{"formula": "Y3Mg2Tl(10-12)", "sg": "No. 164", "xc": "RPBE", "E_ads(Cl) from RPBE [eV]": -2.632}
{"formula": "NaPO3NH3(21-30)", "sg": "No. 173", "xc": "DFT-r2SCAN", "surface energy σ [J m⁻²]": 0.68}
{"formula": "In2BiSe(103)", "sg": "No. 141", "xc": "r²SCAN+rVV10", "surface energy σ [J m⁻²]": 0.54}
{"formula": "Hf2CdN", "sg": "No. 63", "xc": "DFT-r2SCAN", "shear elastic modulus [GPa]": 87, "modulus of elasticity in tension [GPa]": 218}